| crystal | system | method | remark | E_ads before reaction (negative = bound) [eV] | energy of the separated products relative to the separated reactants [eV] | energy change from the separated reactants to the separated products, at the energetically preferred site found [eV] | energy of reaction from isolated reactants to adsorbed products, before any product desorbs [eV] | desorption energy of the volatile product [eV] |
|---|---|---|---|---|---|---|---|---|
| α-cristobalite SiO2(101) with 4.9 single silanols per nm² | reaction O-Ni(C5H5)* + H2S → O-Ni(SH)* + CpH (co-reactant's ligand exchange; following O-H* + NiCp2 → O-Ni(C5H5)* + CpH; the grafted Ni is bonded to one O of the surface), 1.63 nm² cell | RPBE//r²SCAN+rVV10 | not checked against measurements | -0.06 | 0.40 | 0.31 | -0.42 | 0.83 |